Computed values

As measured, SnO2 (P42/mnm) has an electron affinity of 4.8 eV. At the PBEsol level, rutile SnO2 (101) (space group P42/mnm, no. 136) (t_film = 5.3 Å) shows an electron affinity (EA) of 6.4 eV.
At the r²SCAN+D3(BJ)-ATM level, Al substituting for Mo in A15 Mo3Si (space group Pm-3n) (1 in 24) shows a density of electronic states g(E) within roughly 0.4 eV on either side of the Fermi level of 0.460 states/eV per atom.
At the SevenNet-0 (machine-learned potential) level, Zr6GaO (space group R-3) shows a volume per atom of 20 A^3/atom.
According to PET-OMAD-S (machine-learned potential), a neutral missing barium atom (v_Ba) (next to 10 Ga and 2 Sn) in Ba2Ga3Sn (space group Pmm2, no. 25) (24 atoms per supercell, pure elements as reference) has a formation energy of 2.4 eV.
According to HSE06, YMoN3 (110) (space group P21/m, no. 11) (t_film = 6.0 Å) has an ionization potential (IP) of 6.1 eV.
According to HSE06, CdZn2Te3 (100) (space group Cmc21, no. 36) (t_film = 13.1 Å) has a computed min. direct gap of 2.518 eV.
At the PBEsol level, B substituting for C in Ta4GaAlC2 (space group P-6m2) (1 in 8) shows a ΔE_sub of 0.2 eV.
At the rev-vdW-DF2 level, Nb2Ir2In (100) (space group P4/mbm, no. 127) (t_film = 3.8 Å) shows a density of electronic states g(E) within roughly 0.2 eV on either side of the Fermi level of 0.992 states/eV per atom.
At the PET-OMat-S (machine-learned potential) level, Ca2ZnCu11Ge4 (space group I4/mmm) shows a bulk modulus B0 of 92 GPa.
At the BEEF-vdW level, titanium incorporated on the vanadium sublattice (Ti_V) (next to 8 V) in V7Co (space group Im-3m, no. 229) (1 out of 28) shows a density of electronic states g(E) within roughly 0.4 eV on either side of the Fermi level of 1.395 states/eV per atom.
At the r2SCAN level, tin incorporated on the silicon sublattice (Sn_Si) in ZrSiP2 (space group Pm, no. 6) (14.3% Sn-doped) shows a density of electronic states g(E) within roughly 0.4 eV on either side of the Fermi level of 0.073 states/eV per atom.
According to HSE06, In3SbS6 (010) (space group P21/m, no. 11) (t_film = 3.8 Å) has an ionization potential (IP) of 6.8 eV.